DFT results

Within r²SCAN molecular dynamics, one impact of a neutral 5 eV F atom on MoS2 (monolayer) (incident along the normal, aimed at a point 0.1 Å from the highest Mo atom, on a line that passes 1.77 Å from S at the top and 1.80 Å from S at the top, slab at 0 K) (remark: not checked against measurements; one trajectory, not a mean) is found to have a relaxed F depth below the highest host atom (negative above), for the F that stays of -1.8 Å and a number of the slab's bonds left broken between the atoms that remain, after relaxing of 0.00.